First-principles data

Crystal & Space group & Theory & Result & measured \\
\hline
cubic PtCu$_7$ & Fm$\bar{3}$m, No. 225 & r2SCAN+rVV10 & ρ 11.18 g/cm³; energy relative to competing phases -6 meV/atom; E$_{coh}$ 4.46 eV atom⁻¹; density of states at the Fermi level 0.24 per eV per atom & - \\
SrS2 & I4/mcm & r2SCAN & ρ 3.50 g/cm³; energy relative to competing phases 21 meV/atom & - \\
orthorhombic LuCoSi$_3$ & Cmmm, No. 65 & r2SCAN & ρ 6.77 g/cm³; energy relative to competing phases 10 meV/atom; E$_{coh}$ 5.21 eV atom⁻¹; density of states at the Fermi level 0.44 per eV per atom & - \\
rhombohedral As$_3$Se$_4$I & R3m, No. 160 & PBE+D3 & ρ 5.68 g/cm³ & - \\
trigonal BeHCO & P3m1, No. 156 & optB86b-vdW & ρ 2.48 g/cm³; energy relative to competing phases 440 meV/atom & - \\
MgNiZnGe & F-43m & r2SCAN & ρ 6.45 g/cm³; E$_{coh}$ 2.95 eV atom⁻¹; density of states at the Fermi level 0.317 per eV per atom & - \\
triclinic ordered Ta$_{0.5}$Nb$_{0.5}$S$_3$ & P$\bar{1}$, No. 2 & r2SCAN+rVV10 & ρ 5.06 g/cm³; energy relative to competing phases 45 meV/atom; E$_{coh}$ 5.12 eV atom⁻¹ & - \\
trigonal Sr$_2$AcN$_2$ & P$\bar{3}$m1, No. 164 & r2SCAN+rVV10 & ρ 5.45 g/cm³; energy relative to competing phases 5 meV/atom; E$_{coh}$ 4.43 eV atom⁻¹; density of states at the Fermi level 0.18 per eV per atom & - \\
monoclinic TlPaO$_4$ & C2/c, No. 15 & r2SCAN & ρ 10.24 g/cm³; E$_{coh}$ 5.85 eV atom⁻¹ & - \\
hexagonal Cs$_3$K$_2$AuSb$_2$ & P6$_3$/mmc, No. 194 & r2SCAN+rVV10 & ρ 4.34 g/cm³; E$_{coh}$ 2.26 eV atom⁻¹ & - \\
tetragonal Pt$_3$Hg$_2$Zn & P4/mmm, No. 123 & r2SCAN & ρ 17.71 g/cm³; energy relative to competing phases 76 meV/atom; E$_{coh}$ 3.44 eV atom⁻¹; density of states at the Fermi level 0.244 per eV per atom & - \\
tetragonal ordered Ge$_{0.5}$Si$_{0.5}$O$_2$ & I$\bar{4}$, No. 82 & r2SCAN & ρ 2.98 g/cm³; E$_{coh}$ 5.69 eV atom⁻¹ & - \\
tetragonal K$_2$GeCl$_6$ & I4/m, No. 87 & r2SCAN+rVV10 & ρ 2.69 g/cm³; energy relative to competing phases -14 meV/atom; E$_{coh}$ 3.20 eV atom⁻¹ & - \\
tetragonal BaPt$_2$P$_4$ & I4/mmm, No. 139 & r2SCAN & ρ 7.80 g/cm³; energy relative to competing phases 182 meV/atom; density of states at the Fermi level 0.33 per eV per atom & - \\
tetragonal Ni$_4$PtGaP & P4/mmm, No. 123 & r2SCAN & ρ 10.43 g/cm³; E$_{coh}$ 4.86 eV atom⁻¹; density of states at the Fermi level 0.158 per eV per atom & - \\
Ca3La2Zn5Se4 & R-3m & r2SCAN & ρ 5.28 g/cm³; energy relative to competing phases 30 meV/atom; E$_{coh}$ 3.69 eV atom⁻¹; density of states at the Fermi level 0.37 per eV per atom & - \\
tetragonal Ni$_4$UO$_5$ & I4/m, No. 87 & r2SCAN+U & ρ 8.41 g/cm³; energy relative to competing phases 460 meV/atom; density of states at the Fermi level 0.45 per eV per atom & - \\
hexagonal BaBr$_2$ & P$\bar{6}$, No. 174 & r2SCAN+rVV10 & ρ 4.92 g/cm³; energy relative to competing phases 8 meV/atom; E$_{coh}$ 4.28 eV atom⁻¹ & BaBr2 (Pnma): density 4781 kg/m³ (297 K), cohesive energy 275.8 kcal/mol \\
orthorhombic BaIn$_6$ & Cmmm, No. 65 & r2SCAN & ρ 6.58 g/cm³; energy relative to competing phases 64 meV/atom; E$_{coh}$ 2.65 eV atom⁻¹; density of states at the Fermi level 0.45 per eV per atom & - \\
orthorhombic Pd$_3$Bi & Pmma, No. 51 & r2SCAN & ρ 12.69 g/cm³; E$_{coh}$ 3.89 eV atom⁻¹; density of states at the Fermi level 0.431 per eV per atom & - \\
orthorhombic CuGaTe$_2$ & C222, No. 21 & r2SCAN+rVV10 & ρ 5.99 g/cm³; energy relative to competing phases -30 meV/atom; E$_{coh}$ 3.36 eV atom⁻¹ & CuGaTe2 (I-42d): cohesive energy 3.239 eV per atom (heat of atomization); CuGaTe2 (chalcopyrite, I-42d): density 5.99 g/cm³ \\
alpha-Pb$_3$V$_2$O$_8$ & - & r2SCAN+rVV10 & ρ 7.36 g/cm³; E$_{coh}$ 5.34 eV atom⁻¹ & - \\
rhombohedral CaSn$_2$As$_2$ & R$\bar{3}$m, No. 166 & r2SCAN+rVV10 & ρ 5.47 g/cm³; energy relative to competing phases -50 meV/atom; E$_{coh}$ 3.68 eV atom⁻¹; density of states at the Fermi level 0.06 per eV per atom & - \\
Tl4SrV2O8 & I41/a & r2SCAN+rVV10 & ρ 6.72 g/cm³; energy relative to competing phases 35 meV/atom; E$_{coh}$ 5.03 eV atom⁻¹ & - \\